First-principles data

Rb2TlKH4 in Cmmm
functional: revPBE0
elastic Debye temperature: 184.9 K

NbCuZn2 in #123
functional: PBEsol
elastic constant C13: 125.1 GPa
elastic constant C33: 180.7 GPa
elastic constant C44: 113.4 GPa
Drude plasma energy (mean over directions): 6.101 eV
Drude plasma energy (in the basal plane): 6.728 eV
Drude plasma energy (along c): 4.597 eV

IrIn6 in #123
functional: HSE06
lowest optical phonon at the zone centre (negative if imaginary): 30.91 cm⁻¹

MoPtAl2 in P4/mmm
functional: r2SCAN+SOC
density of states within about 0.2 eV of the Fermi level: 0.683 states/eV per atom

V3Al in P4/mmm
functional: BEEF-vdW
density of states within about 0.2 eV of the Fermi level: 0.798 states/eV per atom
mean Fermi velocity: 2.671 10⁵ m/s

Ba2N2H in #15
functional: LDA
remark: doubtful: it includes the strain energy of another functional's geometry
formation energy: -0.8 eV per atom

TaW6 in R-3m
functional: HSE06
density of states within about 0.2 eV of the Fermi level: 0.262 states/eV per atom
shear modulus (Hill average): 156.6 GPa
Young's modulus (Hill average): 402.5 GPa
elastic constant C11: 511.8 GPa
elastic constant C12: 208.5 GPa
elastic constant C13: 217.2 GPa

Ta2V3 in Fmmm, at 12 GPa
functional: AM05
density of states within about 0.2 eV of the Fermi level: 1.283 states/eV per atom